Simulation summary

- amorphous SiO2 with 2.1 OSiMe3 and 2.1 OH per nm², N atom (in C5H9N2, which has no bond to the surface; bonded to 3 C; one of 2 alike) of reacted 1,3-dimethylimidazol-2-ylidene (turned into C5H9N2 (with H from the slab, with no bond to the surface)), coverage 0.69 per nm²: r2SCAN ΔSCF on r2SCAN+rVV10 geometries (remark: its lab check passed, but had no case like this; one small patch, and a learned potential made the glass; the surface is metastable, as it has a lower form; other products may be lower) BE(N 1s) relative to E_vac of the surface prior to adsorption (single-line experimental calibration) 407.14 eV